- (101) surface of α-cristobalite SiO₂ with a single-silanol density of 4.9 nm⁻², C atom (in C2H7Si; bonded to 3 H and Si; one of 2 alike) of the adsorbed product of the step O-SiMe2(NMe2)* → O-SiHMe2* + MeN=CH2 (earlier: SiMe2(NMe2)2 binds at O-H and loses NMe2 as HNMe2), surface coverage 0.61 nm⁻²: r2SCAN+rVV10 (remark: the product may have lower forms) C-H bond distance 1.09 Å, C-Si bond distance 1.85 Å, height z (z = 0 at the top heavy atom of the adsorbate-free surface) 2.3 Å